DFT results

Crystal & Symmetry & Case & Theory & Remark & Result & observed \\
\hline
RuS2 & Pnnm & - & DFT-PBE & - & lowest optical phonon at the zone centre (negative if imaginary) 157.2 cm⁻¹ & - \\
Cu3PS4 & Pmn21 & - & DFT-PBEsol & - & formation energy -0.34 eV per atom & - \\
NbMo3 & P4/mmm & - & DFT-PBEsol & - & density of states within about 0.2 eV of the Fermi level 0.495 states/eV per atom; mean Fermi velocity 7.316 10⁵ m/s & - \\
rhombohedral Mg6As3Bi & No. 166 & - & DFT-PBE & - & density of states within about 0.2 eV of the Fermi level 0.164 states/eV per atom & - \\
tetragonal V2CdF12 & No. 122 & - & PBE+U & - & volume 17.0 Å³ per atom & - \\
rhombohedral PtMo2 & No. 155 & - & optB86b-vdW & - & calculated band gap 0.00 eV & - \\
cubic TiN & No. 225 & with the lattice vectors of ZrN & DFT-r2SCAN & - & elastic constant C44 131.8 GPa; Poisson's ratio (Hill average) 0.139; longitudinal speed of sound in a polycrystal 6.833 km/s; transverse speed of sound in a polycrystal 4.425 km/s; elastic Debye temperature 630.1 K & unstrained TiN (B1, Fm-3m): Debye temperature = 636 K (calorimetric, computed per mole of metal atoms, not per mole of all atoms, low-temperature specific heat); unstrained TiN (cubic, Fm-3m): Poisson's ratio = 0.19 \\
monoclinic CrAgGe2O6 & No. 15 & - & PBE+U & - & net magnetic moment 0.30 μB per atom & - \\
tetragonal NbGe2 & No. 139 & P = 3 GPa & DFT-PBEsol & - & calculated band gap 0.00 eV & NbGe2 (phase not stated) at ambient pressure: band gap = 0 eV (metallic, no gap) \\
rhombohedral BiCsF4 & No. 166 & - & DFT-r2SCAN & - & volume 19.8 Å³ per atom & - \\
trigonal ordered In0.25Ga0.75Se & No. 156 & - & SevenNet-l3i5+D3(BJ) (machine-learned potential) & - & elastic constant C44 7.52 GPa; Poisson's ratio (Hill average) 0.306 & - \\
hexagonal ordered VS1.5Se0.5 & No. 187 & with the lattice vectors of Mo2S3Se & PBE+D3(BJ) & - & mean distance to the nearest neighbour 2.368 Å; mean distance from the V site to its 6 nearest neighbours 2.382 Å & - \\
monoclinic ZnPb4S2Te3 & No. 8 & - & PET-OMat-S (machine-learned potential) & - & formation energy -0.40 eV per atom & - \\
WS2 & - & sheet & DFT-PBE & - & calculated band gap 0.00 eV & - \\
trigonal ZnCdBeS3 & No. 156 & - & MACE-MPA-0 (machine-learned potential) & - & volume 20.1 Å³ per atom & - \\
trigonal Ti2W2S3Se5 & No. 156 & - & DFT (LDA) & doubtful: it includes the strain energy of another functional's geometry & formation energy -0.94 eV per atom & - \\